{"compound": "NaLaMgTeO₆", "space_group": "Pc, no. 7", "system": "(11-2) slab", "method": "r²SCAN", "E_surf [J m-2]": 1.4}
{"compound": "Si₂ON₂", "space_group": "Aea2, no. 41", "system": "(100) slab", "method": "r²SCAN", "E_surf [J m-2]": 2.4}
{"compound": "PbIn₁₆Se₇S₁₆", "space_group": "P1, no. 1", "system": "(010) slab", "method": "r²SCAN", "remark": "perhaps lowered by a distortion", "E_surf [J m-2]": 0.3}
{"compound": "Cu₃Ga₂W₂O₁₂", "space_group": "Pn-3, no. 201", "system": "(100) slab", "method": "r²SCAN+U", "E_surf [J m-2]": 1.2}